crystal  symmetry  case  method  remark  surface energy [J/m²]
NiAs-type ScTe  P63/mmc  (10-10) surface  r2SCAN+rVV10  -  0.81
Hf2TaMn3  P-3m1  (10-11) surface plane  DFT-r2SCAN  -  1.69
Li2TiO3  C2/m  (021) surface  DFT-r2SCAN  -  0.94
Ca4Nb2O9  P-3c1  (10-14) surface plane  DFT-r2SCAN  -  1.03
TmCuTe2  P3m1  (10-13) surface  DFT-r2SCAN  -  0.33
Zn2SiTe4  I-4  (103) surface  DFT-r2SCAN  may be polar  0.40
Bi8Te3  R-3m  (0001) surface plane  r2SCAN+rVV10  -  0.23
TlBrCl  Fmm2  (120) surface plane  DFT-r2SCAN  -  0.07